Simulation summary

## GeSn$_{5}$N$_{8}$ [I$\bar{4}$]
PET-MAD-S 1.6 (machine-learned potential) results
Voigt–Reuss–Hill shear modulus: 50.42 GPa
Young's modulus (Voigt–Reuss–Hill average): 131.6 GPa
elastic stiffness coefficient c$_{11}$: 139.6 GPa
elastic stiffness coefficient c$_{12}$: 106.2 GPa
elastic stiffness coefficient c$_{13}$: 90.86 GPa
elastic stiffness coefficient c$_{33}$: 159.8 GPa

## titanium niobium aluminum carbide TiNbAlC [P$\bar{3}$m1], uniaxial [1$\bar{1}$00] strain of +2.4%, laterally clamped
GGA-PBEsol results
remark: doubtful: the k-mesh, or the interpolation on it, may be too coarse
average DOS within approximately ±0.2 eV of the Fermi level: 0.314 states/eV per atom